Computed values

ScInAl2O6 (R3), Sn-on-Al substitution (Sn_{Al}) (site 1 of 2), site fraction 1/8 | MACE-MPA-0 (machine-learned potential) | ΔE_sub: 4.56 eV